Simulation summary

LDA run on corundum-type gallium oxide (remark: doubtful: it includes the strain energy of another functional's geometry) finished: E_form = -2.18 eV atom⁻¹ [experiment: Ga2O3 (C2/m): formation enthalpy -255.8 kcal/mol (298 K, combustion)]
PBE run on ordered Hf0.5Zr0.5N (P-6m2), (11-20) surface plane, 4.8 Å thin film finished: E_vac − EF = 3.70 eV
PBEsol run on ordered SnS1.5Te0.5 (P3m1) finished: mean density of states in a window of roughly ±0.4 eV centred on EF = 0.251 states/eV per atom
r²SCAN run on HfSnMoS6, Sb_{Sn} in a sheet, substituted fraction x = 1/4 (remark: doubtful) finished: E_vac − EF = 5.96 eV
PBEsol run on lithium metatitanate (Immm) finished: theoretical VBM–CBM gap = 2.13 eV
PBE0@PBE run on β-Ge3N4 (P63/m) finished: theoretical VBM–CBM gap = 3.88 eV
optB86b-vdW run on Pb2SnSe3 (I4/mmm), (100) surface plane, 6.4 Å thin film (remark: doubtful) finished: E_vac − EF = 4.34 eV
LDA run on niobium diarsenide (C2/m) (remark: doubtful: it includes the strain energy of another functional's geometry) finished: E_form = -0.58 eV atom⁻¹